DFT results

the reaction CoH(PF3)4* + H* → Co(PF3)4* + H2* on Co/Si-terminated CoSi(100) by RPBE//rev-vdW-DF2 (remark: this method puts whole depositions too far uphill) => ΔE of reaction with adsorbates at infinite separation -0.18 eV
reaction (CF3)2CHOH(g) + e⁻ → CF3CH(CF2)OH(g) + F⁻(g), parent molecule: hexafluoroisopropanol by PBE0-D3(BJ)//ωB97X-D3(BJ) (remark: not checked against measurements) => thermochemical threshold at 0 K 1.94 eV
a-SiO_x with x = 1.5 (simulation cell: Si44O66), reaction Si-O + H2O → Si-OH + H-O of one molecule with one Si-O bond, mean over 3 typical bonds by PBE0-D3(BJ) on r2SCAN+rVV10 geometries (remark: barely checked against measurements; the glass is a bond-switching model; probably about 0.2 eV too low, to judge by coupled cluster on molecules; at some sites the attacked bond doesn't fully break; at some sites a higher saddle may lie on the way) => TS energy (relative to the isolated molecule and bare glass) 1.47 eV, reaction barrier measured from the molecule's most stable state beside the bond 1.74 eV
CH3CCH3 adsorbed on Si-terminated C49-TiSi2(021) (axes a < c < b) by RPBE//rev-vdW-DF2 (remark: the same calculation in rev-vdW-DF2 missed its lab check) => ΔEf [CH4(g)/H2(g) reference] 3.20 eV
Si-precovered (13.0 adatoms/nm²) mixed Ni/Si termination of NiSi(111) with one Cl adatom added, 1.16 nm² cell by r2SCAN+rVV10//rev-vdW-DF2 (remark: the same calculation in rev-vdW-DF2 missed its lab check on clean surfaces) => adsorption energy E_ads (negative = bound) -3.67 eV, ΔE_ads relative to the clean surface (positive = weaker adsorption) 0.31 eV
loss of one H atom from adsorbed CH3CHNCH3 to the Al/Ir-terminated IrAl(110) surface, leaving CH3CNCH3* and H* by harmonic transition-state theory on RPBE//rev-vdW-DF2 => log10 k_fwd (s⁻¹) at 200 °C 10.0, log10 k_fwd (s⁻¹) at 300 °C 10.7, log10 k_fwd (s⁻¹) at 400 °C 11.2, log10 of the site-normalized backward rate constant in s⁻¹ at unit coverages, 300 °C 2.4, log10 of the reactive sticking probability at 300 °C -6.5
Al2SiO5 (amorphous), reaction Si-O + NH3 → Si-NH2 + H-O of one molecule with one Si-O bond, at one 1.57 Å bond picked for a low transition state, with the attacked Si bonded to 4 O, and the leaving O to 1 Si and 1 Al at an angle of 147° to the bond by PBE0-D3(BJ) on r2SCAN+rVV10 geometries (remark: a learned potential made the glass; the attacked bond doesn't fully break) => theoretical Γ-point band gap of the cell at the transition state 6.11 eV, theoretical zone-center band gap of the reacted supercell 6.17 eV
Si3N4/GaN (polar faces), model's only Si atom bonded to five N in the amorphous Si3N4 in a stack by PBEsol on HSE06 geometries (remark: atoms' shifts narrowly missed their lab check; one small model of the interface; the frozen core made Si's shifts 12% too large in test molecules) => silicon 2p core-level binding-energy shift (initial state) from the average over the amorphous Si3N4 interior 0.43 eV
monoclinic HfO2 (space group P21/c), interstitial C, in its lowest form at each charge by r2SCAN (remark: not checked against measurements) => (+4/+2) charge transition level above the VBM 1.42 eV, d(ET − EV)/dp, +4/+2 level 15 meV/GPa, d[EC − ε(+4/+2)]/dP -10 meV/GPa
low quartz (silica), carbon atom occupying a silicon lattice site neighboring an interstitial lithium atom (C_Si–Li_i), charge -1, C1 symmetry by r2SCAN => mean C–O distance (defect C to 2 O neighbours) 1.339 Å, total spin magnetic moment 0 μB
gaseous Sc(C2H5)Cl2 by ωB97X-D3(BJ) => dipole moment 3.09 D
α-phase Al2O3(0001) surface after hydroxylation, with an areal density of bridging OH of 15.3 nm⁻², reaction OH* + aniline → NHPh* + H2O (surface group's replacement), 1.37 nm² cell by r2SCAN+rVV10 (remark: the product isn't quite the equation's) => ΔZPE of reaction (separated reactants → separated products) -0.14 eV
clean Mo(110), C atom (bonded to H and 2 C) of intact adsorbed HfCp2Me2, coverage 0.89 per nm² by r2SCAN ΔSCF on r2SCAN+rVV10 geometries (remark: not checked against measurements; partly dissociated, with a bond stretched by over 18%; at best metastable, as a reacted form is lower) => core-level C 1s binding-energy shift (relative to C bonded to H, 2 C and Hf in gaseous HfCp2Me2, after adding the adsorbate-free surface's work function) -1.30 eV, initial-state part of the C 1s shift (relative to C bonded to H, 2 C and Hf in gaseous HfCp2Me2, after adding the adsorbate-free surface's work function) 1.41 eV, final-state (screening) part of the C 1s shift (relative to C bonded to H, 2 C and Hf in gaseous HfCp2Me2, after adding the adsorbate-free surface's work function) -2.71 eV
gaseous SiCl2(OSiMe3)⁺, singlet, cation of: dichloro(trimethylsiloxo)silicon by ωB97X-D3(BJ) => ZPE correction 3.299 eV
gaseous TiF4(OMe2), name: (dimethyl ether)tetrafluorotitanium by ωB97M-V//ωB97X-D3(BJ) => Ti 3d component of the MO hosting the attached electron after geometry relaxation of the anion 75 %, F 2p component of the MO hosting the attached electron after geometry relaxation of the anion 14 %, portion of the geometry-optimised anion's extra-electron orbital falling outside the shells occupied in the free atoms 11 %, r.m.s. radius of the attached electron's orbital in the geometry-optimised anion 1.1 Å
substitutional Cu at a lattice site 3.9 Å below the stepped Ru(10-15) surface by r2SCAN+rVV10 on rescaled rev-vdW-DF2 geometries (remark: the same calculation in rev-vdW-DF2 missed its lab check on pure metals) => energy to replace one ruthenium atom with copper using the elemental solids as reservoirs 0.83 eV
amorphous In-Ga-Zn-O (In:Ga:Zn = 4:1:1), Ga atom (bonded to 5 O; 3.16 Å from the defect) at interstitial H (charge -1; as H on metal; nearest metals Zn at 1.6 Å, In at 1.8 Å, In at 3.0 Å, Ga at 3.2 Å and In at 3.2 Å) by LAK on r2SCAN geometries (remark: such values missed their lab check; a learned potential made the glass; usually not the lowest form at this charge) => ⁷¹Ga NMR quadrupolar coupling parameter C_Q -18.4 MHz
Al(C2H5)3 on Al-terminated θ-CuAl2(001) by detailed balance with unit sticking on optB88-vdW//rev-vdW-DF2 (remark: the same calculation in rev-vdW-DF2 missed its lab check on binding energies) => log10 of the rate constant for desorption in s⁻¹ at 200 °C 4.8, log10 of the rate constant for desorption in s⁻¹ at 300 °C 7.1, log10 of the rate constant for desorption in s⁻¹ at 400 °C 8.6
monoclinic ZrO2 (space group P21/c), Ga on Zr's site, charge -1, atom: Zr with 7 O at 2.06 to 2.30 Å, 3.5 Å from the defect by r2SCAN ΔSCF (remark: such values missed their lab check, which had only other elements) => binding-energy shift of the Zr 3d photoemission peak from its position in the defect-free material -0.36 eV, initial-state contribution to the Zr 3d core-level shift relative to the perfect crystal -0.36 eV, core-hole screening component of the zirconium 3d XPS chemical shift vs. the defect-free crystal 0.00 eV
wurtzite zinc oxide, silicon atom occupying a zinc lattice site (SiZn) by HSE06 (remark: a further charge may be stable) => highest stable charge q 2 e, lowest stable charge state 0.00 e
gas-phase dissociative attachment (e + SiH2(CF3) → CF3 + SiH2⁻) by CCSD(T)//ωB97X-D3(BJ) (remark: not checked against measurements) => thermochemical threshold at 0 K 1.54 eV
intermediate in the aqueous cleavage of the B-O bond of [B(OH)F2-OSiH3]⁻ (a cluster model of borosilicate glass) by water, 3 further explicit waters, in pure water, dissociative path; at this point: with the bond broken and nothing in its place by ωB97M-V/SMD//B3LYP-D4 => IAO charge on the central B atom 1.11 e, IAO charge q(O) of the leaving atom -1.01 e
amorphous Si3N4 with surface densities of 4.3 NH2 and 4.3 NH per nm², bis(tert-butylimido)bis(dimethylamido)molybdenum adsorbed on a full inhibitor layer of acetic acid (bound by AcOH + NH2* → C2H3O2* + NH3; 4.3 per nm²), less one molecule per cell,, 1.16 nm² cell by transition-state theory on optB88-vdW//r2SCAN+rVV10 (remark: not checked against measurements; one patch of a glass that a learned potential made; the slab has a lower form; with estimated vibrations) => activation energy of non-dissociative desorption at 250 °C (Arrhenius) 1.16 eV, base-10 logarithm of the rate constant for desorption of the intact molecule in s⁻¹ at 150 °C 5.9, base-10 logarithm of the rate constant for desorption of the intact molecule in s⁻¹ at 250 °C 8.6, base-10 logarithm of the rate constant for desorption of the intact molecule in s⁻¹ at 350 °C 10.3
gas-phase reaction [Mg(SH)2]2 → 2 Mg(SH)2 by PBE0-D3(BJ) (remark: not checked against measurements) => enthalpy of dissociation at 298 K 186.8 kJ/mol, reaction entropy change at 298 K, 1 bar 179 J/(mol K)